- VTi<sub>3</sub>N<sub>4</sub> [Cmmm, #65]: rSCAN calculated energy band gap 0.0 eV
- Co<sub>6</sub>NiGe [P-6m2, #187]: MS-PBEl calculated energy band gap 0.0 eV